Computed values

DD-PBE0 on HSE06 geometries predicts that Al-site As in sapphire (Al<sub>2</sub>O<sub>3</sub>) (charge -1, spin 1/2, about C3 symmetry, nucleus: O with 3 Al at 1.82 to 1.92 Å and 1 As at 1.98 Å, 1.98 Å from the atom with the most spin, mean of 3 alike) has a ¹⁷O A<sub>iso</sub> of 3.85 MHz, an axial component of the ¹⁷O hyperfine tensor, (A∥ − A<sub>iso</sub>)/2 of -4.97 MHz, a nuclear quadrupole coupling constant of ¹⁷O of 1.71 MHz and a spin density integrated over the atom's Voronoi cell of 0.029 electrons.
r2SCAN on HSE06 geometries gives Si-site As neighboring Si-site As in low quartz (SiO<sub>2</sub>) (charge +1, spin 1/2, about C1 symmetry, nucleus: O with 2 As at 1.68 to 2.00 Å, 2.0 Å from the atom with the most spin) (remark: this charge is never the stable one; in a test radical the isotropic part was over 25% off the all-electron value) a ¹⁷O A<sub>iso</sub> of -155 MHz and an axial component of the ¹⁷O hyperfine tensor, (A∥ − A<sub>iso</sub>)/2 of -42.8 MHz.
DD-PBE0 on HSE06 geometries gives an O monovacancy neighboring Hf-site Ti in m-HfO<sub>2</sub> (charge +1, spin 1/2, on the O site with 3 Hf at a mean 2.08 Å, about C1 symmetry, nucleus: O with 1 Ti at 1.96 Å and 2 Hf at 2.09 to 2.15 Å, 1.96 Å from the atom with the most spin) a ¹⁷O A<sub>iso</sub> of 4.84 MHz, an axial component of the ¹⁷O hyperfine tensor, (A∥ − A<sub>iso</sub>)/2 of -1.80 MHz, a nuclear quadrupole coupling constant of ¹⁷O of -1.29 MHz and a spin density integrated over the atom's Voronoi cell of 0.000 electrons.
DFT-HSE06 predicts that Mg on Hf's site in HfZrO4 (Pc) (polar orthorhombic phase, Hf and Zr in alternate (001) planes, charge -1, spin 1/2, about C1 symmetry, nucleus: O with 2 Hf at 2.03 to 2.21 Å and 1 Zr at 2.17 Å, 2.6 Å from the atom with the most spin) has a ¹⁷O A<sub>iso</sub> of -13.6 MHz, an axial component of the ¹⁷O hyperfine tensor, (A∥ − A<sub>iso</sub>)/2 of -12.1 MHz, a nuclear quadrupole coupling constant of ¹⁷O of 1.91 MHz, an asymmetry parameter η of 0.66, a spin density integrated over the atom's Voronoi cell of 0.068 electrons and a spin-up minus spin-down s occupation in the atom's PAW sphere of 0.002 electrons.
DFT-HSE06 predicts that a F interstitial neighboring Ga-site Al in InGaZnO<sub>4</sub> (P2/m) (Ga and Zn ordered in rows, charge +2, spin 3/2, about C1 symmetry, nucleus: O with 1 Ga at 1.91 Å and 2 Zn at 2.04 Å, 5.87 Å from the atom with the most spin) has a ¹⁷O A<sub>iso</sub> of -17.5 MHz, an axial component of the ¹⁷O hyperfine tensor, (A∥ − A<sub>iso</sub>)/2 of -36.4 MHz, a nuclear quadrupole coupling constant of ¹⁷O of -10.4 MHz, an asymmetry parameter η of 0.21, a spin density integrated over the atom's Voronoi cell of 0.693 electrons and a spin-up minus spin-down s occupation in the atom's PAW sphere of 0.012 electrons.
DFT-HSE06 gives a Ga monovacancy in monoclinic Ga<sub>2</sub>O<sub>3</sub> (charge -1, spin 1, on the Ga site with 4 O at a mean 1.84 Å, about C2h symmetry, nucleus: O with 2 Ga at 1.97 to 1.98 Å, with the most spin, mean of 2 alike) a ¹⁷O A<sub>iso</sub> of -23.7 MHz, an axial component of the ¹⁷O hyperfine tensor, (A∥ − A<sub>iso</sub>)/2 of -67.7 MHz, a nuclear quadrupole coupling constant of ¹⁷O of -14.7 MHz, an asymmetry parameter η of 0.31, a spin density integrated over the atom's Voronoi cell of 0.932 electrons and a spin-up minus spin-down s occupation in the atom's PAW sphere of 0.013 electrons.
PBEsol on HSE06 geometries predicts that O-site N in hafnon (HfSiO<sub>4</sub>) (charge 0, spin 1/2, about Cs symmetry, nucleus: O with 1 Si at 1.62 Å and 2 Hf at 2.11 to 2.28 Å, 2.85 Å from the atom with the most spin, mean of 2 alike) has a ¹⁷O A<sub>iso</sub> of -2.16 MHz, an axial component of the ¹⁷O hyperfine tensor, (A∥ − A<sub>iso</sub>)/2 of -2.50 MHz, a nuclear quadrupole coupling constant of ¹⁷O of -2.58 MHz and a spin density integrated over the atom's Voronoi cell of 0.014 electrons.
DFT-HSE06 predicts that a Zn monovacancy neighboring Zn-site In in ZnO (charge 0, spin 1/2, about C1 symmetry, nucleus: O with 3 Zn at 2.00 to 2.01 Å, with the most spin) has a ¹⁷O A<sub>iso</sub> of -55.5 MHz, an axial component of the ¹⁷O hyperfine tensor, (A∥ − A<sub>iso</sub>)/2 of -126 MHz, a nuclear quadrupole coupling constant of ¹⁷O of -13.2 MHz, an asymmetry parameter η of 0.02, a spin density integrated over the atom's Voronoi cell of 0.863 electrons and a spin-up minus spin-down s occupation in the atom's PAW sphere of 0.013 electrons.
PBEsol on HSE06 geometries predicts that Zr-site Fe in m-ZrO<sub>2</sub> (charge +1, spin 5/2, about C1 symmetry, nucleus: O with 1 Fe at 2.07 Å and 3 Zr at 2.11 to 2.24 Å, 2.07 Å from the atom with the most spin) (remark: not a gapped ground state in this method) has a ¹⁷O A<sub>iso</sub> of -12.7 MHz, an axial component of the ¹⁷O hyperfine tensor, (A∥ − A<sub>iso</sub>)/2 of -2.94 MHz, a nuclear quadrupole coupling constant of ¹⁷O of -1.77 MHz and a spin density integrated over the atom's Voronoi cell of 0.124 electrons.
r2SCAN on HSE06 geometries predicts that Sn on Si's site in Si2N2O (Cmc21) (charge -1, spin 1/2, about C1 symmetry, nucleus: O with 1 Si at 1.62 Å and 1 Sn at 2.02 Å, 2.02 Å from the atom with the most spin) (remark: this charge is never the stable one; in a test radical the isotropic part was over 25% off the all-electron value) has a ¹⁷O A<sub>iso</sub> of -141 MHz and an axial component of the ¹⁷O hyperfine tensor, (A∥ − A<sub>iso</sub>)/2 of -30.1 MHz.
PBEsol on HSE06 geometries predicts that O-site N in rutile SnO<sub>2</sub> (P4<sub>2</sub>/mnm) (charge 0, spin 1/2, about C2v symmetry, nucleus: O with 3 Sn at 2.05 to 2.08 Å, 3.21 Å from the atom with the most spin, mean of 2 alike) has a ¹⁷O A<sub>iso</sub> of 2.08 MHz, an axial component of the ¹⁷O hyperfine tensor, (A∥ − A<sub>iso</sub>)/2 of 0.23 MHz, a nuclear quadrupole coupling constant of ¹⁷O of 6.34 MHz and a spin density integrated over the atom's Voronoi cell of -0.003 electrons.
DFT-HSE06 gives O-site N in alpha-quartz GeO<sub>2</sub> (charge +1, spin 1, about C1 symmetry, nucleus: O with 2 Ge at 1.73 to 1.76 Å, 2.65 Å from the atom with the most spin) (remark: a lower, rearranged state exists) a ¹⁷O A<sub>iso</sub> of -10.7 MHz, an axial component of the ¹⁷O hyperfine tensor, (A∥ − A<sub>iso</sub>)/2 of -3.29 MHz, a nuclear quadrupole coupling constant of ¹⁷O of -7.45 MHz, an asymmetry parameter η of 0.62, a spin density integrated over the atom's Voronoi cell of 0.039 electrons and a spin-up minus spin-down s occupation in the atom's PAW sphere of 0.003 electrons.
PBEsol on HSE06 geometries gives N-site O neighboring Si-site Ge in beta-Si<sub>3</sub>N<sub>4</sub> (charge 0, spin 1/2, on the N site with 3 Si at a mean 1.73 Å, about Cs symmetry, nucleus: O with 2 Si at 1.64 Å, part of the defect, 3.21 Å from the atom with the most spin) (remark: this charge is never the stable one) a ¹⁷O A<sub>iso</sub> of 0.28 MHz, an axial component of the ¹⁷O hyperfine tensor, (A∥ − A<sub>iso</sub>)/2 of -0.12 MHz, a nuclear quadrupole coupling constant of ¹⁷O of -5.33 MHz and a spin density integrated over the atom's Voronoi cell of 0.000 electrons.
PBEsol on HSE06 geometries gives a Zr monovacancy in zircon-type ZrSiO<sub>4</sub> (charge -3, spin 1/2, about Cs symmetry, nucleus: O with 1 Si at 1.63 Å and 2 Zr at 2.13 to 2.32 Å, 2.86 Å from the atom with the most spin, mean of 2 alike) (remark: this charge is never the stable one; the state is in doubt) a ¹⁷O A<sub>iso</sub> of -2.55 MHz, an axial component of the ¹⁷O hyperfine tensor, (A∥ − A<sub>iso</sub>)/2 of -4.47 MHz and a spin density integrated over the atom's Voronoi cell of 0.026 electrons.